Computed values

1. bond scission of adsorbed SiHCl2 that gives SiCl2* and H* on tungsten (110): RPBE//rev-vdW-DF2 (remark: not checked against measurements) reaction energy at infinite separation of the adsorbed species 0.01 eV
2. Ge dangling bond (backed by two Ge and one O) with added OH near the interface of SiO2 on Ge(001), in the germanium, 0.6 Å away from interface 1: HISS (remark: one site in one model; the site was built around H, so may be tight; a lower structure may be missing; not checked against measurements) Eb (positive if bound) relative to an isolated OH radical at fixed charge 0 4.01 eV, binding energy (positive if bound) relative to a free OH radical (Fermi level at the VBM of Ge) 3.74 eV, binding energy (positive if bound) relative to a free OH radical (Fermi level at mid-gap of Ge) 3.86 eV, binding energy (positive if bound) relative to a free OH radical (Fermi level at the CBM of Ge) 3.39 eV